Simulation summary

[r²SCAN+rVV10] LaLuO3 perovskite, (111) epitaxial film at a biaxial misfit strain of +2%, P21/c phase (remark: not checked against measurements): effective coordination number (ECN) of lutetium = 6, maximum deviation of lutetium from its ideal crystallographic position = 0.00 Å, maximum deviation of oxygen from its ideal crystallographic position = 0.73 Å